Crystal, Case, Functional, Remark, Result
polar orthorhombic (Pca21) ZrO2 with Ti on 12.5% of the cation sites, "(001) film at -2% biaxial strain, one quasi-random Zr28Ti4O64 cell", DFT-LDA, not checked against measurements, "mean strain-clamped static permittivity, electronic plus ionic 25.9; ε_⊥ (static, normal to the film plane, fixed strain) 27.6; mean optical dielectric constant 5.79; static dielectric constant for E ∥ a (long axis), clamped cell 22.6; low-frequency dielectric constant along [010], clamped cell 27.6; κ along the polar axis c (static, fixed strain) 27.6"
"La–Ti co-doped polar o-phase ZrO2 (Pca2_1) with La on 12.5% and Ti on 6.25% of cation sites, compensated by vacancies on 3.12% of O sites", "stress-free, one quasi-random Zr26La4Ti2O62 cell", r2SCAN+rVV10, the polar phase is strongly distorted; linear only in small fields, "mean strain-clamped static permittivity, electronic plus ionic 37.5; static dielectric constant for E ∥ a (long axis), clamped cell 25.3; low-frequency dielectric constant along [010], clamped cell 35.4; κ along the polar axis c (static, fixed strain) 51.8"
Sc-doped tetragonal (P42/nmc) ZrO2 with Sc on 6.25% of cation sites and compensating vacancies on 1.56% of O sites, "clamped to the polar phase's (001) plane at -3% biaxial strain, in its own lowest orientation, one quasi-random Zr30Sc2O63 cell", r2SCAN+rVV10, this method missed its lab check, "mean strain-clamped static permittivity, electronic plus ionic 36.0; through-thickness static dielectric constant κ at constant strain, for a film with its fourfold axis along the normal 18.9; smallest principal component of the clamped static dielectric tensor 18.9; intermediate principal component of the static permittivity tensor (clamped) 40.3; maximum principal value of the clamped static dielectric tensor (constant strain) 48.7"
rutile TiO2, "(100) film strained 25% of the way to the lattice of RhO2, space group Pnnm, the ideal rutile cell's axes, single domain at 0 K and fixed strain", r2SCAN+rVV10 with PBEsol's Born charges and ε∞, this method missed its lab check; functionals disagree on whether it's polar; undoped rutile TiO2 comes out much too soft, mean static relative permittivity 580; total (electronic + ionic) out-of-plane dielectric constant 372; static dielectric constant along a 372; static relative permittivity along the b axis 348; static dielectric tensor component ε_cc 1020
tetragonal (P42/nmc) ZrO2 with La on 6.25% of the cation sites and Ta on 6.25% of the cation sites, "stress-free, one quasi-random Zr28La2Ta2O64 cell", r2SCAN+rVV10, this method missed its lab check, "mean strain-clamped static permittivity, electronic plus ionic 47.9; smallest principal component of the clamped static dielectric tensor 21.7; intermediate principal component of the static permittivity tensor (clamped) 56.8; maximum principal value of the clamped static dielectric tensor (constant strain) 65.2"
monoclinic P21/c Hf0.5Zr0.5O2 with 12.5% cation-site Dy doping and 3.12% of O sites vacant for charge compensation, "stress-free, one quasi-random Hf14Zr14Dy4O62 cell", GGA-PBEsol, -, "mean strain-clamped static permittivity, electronic plus ionic 19.1; smallest principal component of the clamped static dielectric tensor 16.5; intermediate principal component of the static permittivity tensor (clamped) 19.6; maximum principal value of the clamped static dielectric tensor (constant strain) 21.4"
monoclinic P21/c ZrO2 with 3.12% cation-site Mg doping and 1.56% of O sites vacant for charge compensation, "clamped to the polar phase's (001) plane at -1% biaxial strain, in its own lowest orientation, one quasi-random Zr31MgO63 cell", GGA-PBEsol, not checked against measurements, "mean strain-clamped static permittivity, electronic plus ionic 19.5; clamped out-of-plane static dielectric constant with the long axis normal to the film and the 2-fold axis in-plane 16.6; mean optical dielectric constant 5.24; smallest principal component of the clamped static dielectric tensor 16.4; intermediate principal component of the static permittivity tensor (clamped) 20.8; maximum principal value of the clamped static dielectric tensor (constant strain) 21.4"
P42/nmc tetragonal Hf0.5Zr0.5O2 containing 9.38% cerium on the metal sites, "stress-free, one quasi-random Zr15Hf14Ce3O64 cell", GGA-PBEsol, the same calculation in r2SCAN+rVV10 missed its lab check; functionals disagree widely, "mean strain-clamped static permittivity, electronic plus ionic 54.9; smallest principal component of the clamped static dielectric tensor 22.2; intermediate principal component of the static permittivity tensor (clamped) 63.5; maximum principal value of the clamped static dielectric tensor (constant strain) 79.0"
"dysprosium-doped Hf0.5Zr0.5O2 in the polar Pca2_1 phase, Dy on 18.8% of cation sites with compensating V_O on 4.69% of O sites", "stress-free, one quasi-random Hf13Zr13Dy6O61 cell", DFT-LDA, the polar phase is strongly distorted; a more distorted form of the stress-free polar phase is lower, "mean strain-clamped static permittivity, electronic plus ionic 32.5; static dielectric constant for E ∥ a (long axis), clamped cell 22.8; low-frequency dielectric constant along [010], clamped cell 25.8; κ along the polar axis c (static, fixed strain) 48.8"
monoclinic (P21/c) Hf0.5Zr0.5O2 with Ge on 6.25% of the cation sites, "clamped to the polar phase's (111) plane at -2% biaxial strain, in its own lowest orientation, one quasi-random Hf15Zr15Ge2O64 cell", DFT-LDA, not checked against measurements; the monoclinic phase is strongly distorted, "mean strain-clamped static permittivity, electronic plus ionic 21.0; static permittivity normal to the film at fixed strain, with its long axis at about 55° to the film's normal, its twofold axis at about 55° to the film's normal and the normal within its acute angle 20.6; mean optical dielectric constant 5.11; smallest principal component of the clamped static dielectric tensor 16.1; intermediate principal component of the static permittivity tensor (clamped) 21.0; maximum principal value of the clamped static dielectric tensor (constant strain) 26.0"
anatase-phase TiO2 with 1 Ti replaced by Sb and 1 O replaced by N in a cell of 8 formula units, "lowest arrangement found, stress-free, space group Cm, the ideal anatase cell's axes a ≤ b, single domain at 0 K and fixed strain", DFT-LDA, the same calculation in r2SCAN+rVV10 missed its lab check, mean static relative permittivity 37.6; static dielectric constant along a 43.9; static relative permittivity along the b axis 44.0; static dielectric tensor component ε_cc 24.8
P21/c Hf0.5Zr0.5O2 with 12.5% of the cations replaced by In and 12.5% by Ta, "stress-free, one quasi-random Hf12Zr12In4Ta4O64 cell", r2SCAN+rVV10, -, "mean strain-clamped static permittivity, electronic plus ionic 19.2; smallest principal component of the clamped static dielectric tensor 15.5; intermediate principal component of the static permittivity tensor (clamped) 20.4; maximum principal value of the clamped static dielectric tensor (constant strain) 21.6"
polar orthorhombic (Pca21) Hf0.5Zr0.5O2 with Ti on 6.25% of the cation sites, "(111) film at +2% biaxial strain, one quasi-random Hf15Zr15Ti2O64 cell", r2SCAN meta-GGA, not checked against measurements, "mean strain-clamped static permittivity, electronic plus ionic 29.4; ε_⊥ (static, normal to the film plane, fixed strain) 28.0; mean optical dielectric constant 4.94; static dielectric constant for E ∥ a (long axis), clamped cell 22.7; low-frequency dielectric constant along [010], clamped cell 32.2; κ along the polar axis c (static, fixed strain) 33.3"
"antimony-doped Hf0.5Zr0.5O2 in the polar Pca2_1 phase, Sb on 6.25% of cation sites with compensating V_O on 1.56% of O sites", "stress-free, one quasi-random Hf15Zr15Sb2O63 cell", r2SCAN meta-GGA, -, "mean strain-clamped static permittivity, electronic plus ionic 24.9; static dielectric constant for E ∥ a (long axis), clamped cell 22.4; low-frequency dielectric constant along [010], clamped cell 26.4; κ along the polar axis c (static, fixed strain) 25.8"
monoclinic (P21/c) HfO2, "clamped to the polar phase's (101) plane at -1% biaxial strain, in its own lowest orientation", DFT-LDA, not checked against measurements; the monoclinic phase is strongly distorted; functionals disagree widely, "mean strain-clamped static permittivity, electronic plus ionic 31.0; static permittivity normal to the film (at fixed strain, with its long axis at about 45° to the film's normal, its twofold axis in the film's plane and the normal within its acute angle) 24.0; smallest principal component of the clamped static dielectric tensor 15.8; intermediate principal component of the static permittivity tensor (clamped) 24.2; maximum principal value of the clamped static dielectric tensor (constant strain) 52.9"
Al-doped tetragonal (P42/nmc) Hf0.5Zr0.5O2 with Al on 6.25% of cation sites and compensating vacancies on 1.56% of O sites, "clamped to the polar phase's (001) plane at -3% biaxial strain, in its own lowest orientation, one quasi-random Hf15Zr15Al2O63 cell", GGA-PBEsol, "the same calculation in r2SCAN+rVV10 missed its lab check; the tetragonal cell is distorted, and is tetragonal only on average", "mean strain-clamped static permittivity, electronic plus ionic 29.5; through-thickness static dielectric constant κ at constant strain, for a film with its fourfold axis along the normal 19.3; smallest principal component of the clamped static dielectric tensor 19.3; intermediate principal component of the static permittivity tensor (clamped) 33.0; maximum principal value of the clamped static dielectric tensor (constant strain) 36.2"
"boron-doped HfO2 in the polar Pca2_1 phase, B on 6.25% of cation sites with compensating V_O on 1.56% of O sites", "stress-free, one quasi-random Hf30B2O63 cell", r2SCAN+rVV10, -, "mean strain-clamped static permittivity, electronic plus ionic 20.9; static dielectric constant for E ∥ a (long axis), clamped cell 18.3; low-frequency dielectric constant along [010], clamped cell 21.8; κ along the polar axis c (static, fixed strain) 22.6"
"tetragonal ZrO2:Ga,Ta (P42/nmc, 12.5% Ga and 12.5% Ta relative to all cations)", "stress-free, one quasi-random Zr24Ga4Ta4O64 cell", DFT-LDA, "the same calculation in r2SCAN+rVV10 missed its lab check; the tetragonal cell is distorted, and is tetragonal only on average", "mean strain-clamped static permittivity, electronic plus ionic 36.8; smallest principal component of the clamped static dielectric tensor 19.1; intermediate principal component of the static permittivity tensor (clamped) 42.6; maximum principal value of the clamped static dielectric tensor (constant strain) 48.7"
monoclinic (P21/c) Hf0.5Zr0.5O2 with Ga on 12.5% of the cation sites and Ta on 12.5% of the cation sites, "stress-free, one quasi-random Hf12Zr12Ga4Ta4O64 cell", r2SCAN meta-GGA, -, "mean strain-clamped static permittivity, electronic plus ionic 20.2; smallest principal component of the clamped static dielectric tensor 17.0; intermediate principal component of the static permittivity tensor (clamped) 20.8; maximum principal value of the clamped static dielectric tensor (constant strain) 22.8"
polar orthorhombic (Pca21) HfO2 with Ce on 12.5% of the cation sites, "(001) film at 0% biaxial strain, one quasi-random Hf28Ce4O64 cell", GGA-PBEsol, not checked against measurements, "mean strain-clamped static permittivity, electronic plus ionic 25.1; ε_⊥ (static, normal to the film plane, fixed strain) 26.1; mean optical dielectric constant 5.50; static dielectric constant for E ∥ a (long axis), clamped cell 22.1; low-frequency dielectric constant along [010], clamped cell 26.9; κ along the polar axis c (static, fixed strain) 26.1"
perovskite cell of 8 CaTiO3 units with co-substitution of 2 Ca by La and 2 Ti by Al, "one quasi-random cell, stress-free, space group P1, pseudocubic axes a ≤ b ≤ c, single domain at 0 K and fixed strain", GGA-PBEsol, "the same calculation in r2SCAN+rVV10 missed its lab check; the perovskite cell's tilts and polarity may come from its cation order; the cell is polar, so this may be a frozen ferroelectric's response; r2SCAN+rVV10 overestimates undoped CaTiO3's permittivity", mean static relative permittivity 94.0; static dielectric constant along a 99.6; static relative permittivity along the b axis 96.4; static dielectric tensor component ε_cc 86.0
"Pca21-phase HfO2 with Zr on 25% of cation sites, the Zr dopants taking adjacent cation planes normal to the polar phase's c axis in succession", "stress-free, Hf24Zr8O64 cell", HSE06 hybrid DFT, -, "mean strain-clamped static permittivity, electronic plus ionic 21.7; static dielectric constant for E ∥ a (long axis), clamped cell 19.0; low-frequency dielectric constant along [010], clamped cell 23.6; κ along the polar axis c (static, fixed strain) 22.4"
P21/c Hf0.5Zr0.5O2, "clamped to the polar phase's (101) plane at -2% biaxial strain, in its own lowest orientation, one quasi-random Hf16Zr16O64 cell", GGA-PBEsol, not checked against measurements; the monoclinic phase is strongly distorted, "mean strain-clamped static permittivity, electronic plus ionic 28.3; static permittivity normal to the film (at fixed strain, with its long axis at about 45° to the film's normal, its twofold axis in the film's plane and the normal within its acute angle) 23.3; mean optical dielectric constant 5.12; smallest principal component of the clamped static dielectric tensor 17.3; intermediate principal component of the static permittivity tensor (clamped) 24.3; maximum principal value of the clamped static dielectric tensor (constant strain) 43.4"
tetragonal (P42/nmc) ZrO2 with Sm on 18.8% of the cation sites and compensating vacancies on 4.69% of the O sites, "stress-free, one quasi-random Zr26Sm6O61 cell", r2SCAN+rVV10, "this method missed its lab check; the tetragonal cell is distorted, and is tetragonal only on average; the cell is held, and may deform if free; nearer to cubic than to tetragonal", "mean strain-clamped static permittivity, electronic plus ionic 43.0; smallest principal component of the clamped static dielectric tensor 31.1; intermediate principal component of the static permittivity tensor (clamped) 41.7; maximum principal value of the clamped static dielectric tensor (constant strain) 56.2"